* cubic Cs2ScRe(CN)6 in Fm-3m, #225: r2SCAN+rVV10 computed least direct gap 2.45 eV
* RhSnSbO6 in P42nm, temperature: 300: DFT (r2SCAN) lattice thermal conductivity in its best direction at 300 K by the Boltzmann equation in r2SCAN 43.56 W/(m K), mean lattice thermal conductivity with one isotope of each element at 300 K by the Boltzmann equation in r2SCAN 35.59 W/(m K), share of the heat-carrying phonons' scattering that is by four-phonon collisions at 300 K by the Boltzmann equation in r2SCAN 5.7 %, free path beyond which half of the heat is carried at 300 K by the Boltzmann equation in r2SCAN 98.0 nm, lattice thermal conductivity along a at 300 K by the Boltzmann equation in r2SCAN 29.90 W/(m K), lattice thermal conductivity along b at 300 K by the Boltzmann equation in r2SCAN 29.90 W/(m K)